Calculated properties

[TASK] Sr2ZnBeF8 (I-4, No. 82): calculated TASK lowest direct band gap minus fundamental band gap = 0.00 eV
[r2SCAN] GeO2 doped to 10^15.1 cm⁻³ with gallium, grown at 950 °C in 10^0 bar of hydrogen with the anion chemical potential a fraction 0.9 of the way from the anion-poor to the anion-rich limit, and subsequently annealed at 950 °C (remark: hydrogen from H2 or its compound with the anion, whichever gives it the lower chemical potential): EF(300 K) = 0.269 eV, acceptor ionization energy = 0.112 eV, supersaturation (μ − μ_sat) = -2.04 eV